HSE12s run on Ni3GeSi2, (001) thin film, t_film ≈ 8 Å, surface ∥ parent {101}_tet, Pd replacing the outermost Ni finished: calculated band gap = 0.00 eV